We ran r2SCAN on an O atom (bonded to 2 Ga and 1 Zn; 2.60 Å from the defect) at interstitial H (charge -1; as H on metal; nearest metals Ga at 1.6 Å, Zn at 1.8 Å, Ga at 3.0 Å, Zn at 3.2 Å and Ga at 3.3 Å) in low-density a-InGaZnO$_{4}$ (ρ = 5.24 g/cm³) (remark: such values missed their lab check; a learned potential made the glass; usually not the lowest form at this charge) and found that its ¹⁷O quadrupole coupling constant (C_Q) is -4.00 MHz and its EFG asymmetry parameter η is 0.65.